DFT results

[r2SCAN+D3(BJ)] ordered Sr2OI1.5Br0.5 [Cm] (remark: doubtful: it includes the strain energy of another functional's geometry): alloy formation enthalpy from the Ibam parent compounds Sr2OI2 and Sr2OBr2 = 7.639 meV per atom